Simulation summary

O vacancy with 2 N replacing 2 neighboring O near the a-SiO$_{2}$/a-InGaZnO$_{4}$ interface (model 2), 2.3 Å into the amorphous InGaZnO4 from interface 1 / TASK (remark: one site in one model; shallow levels aren't counted; involves a charge at which two N have bonded as N2 or its anion; the defect moves or rebonds away from this site; includes a wider rearrangement of the stack; its depth differs with its charge) / thermodynamically stable charge state with E$_{F}$ at the valence band maximum of amorphous InGaZnO$_{4}$: 6 e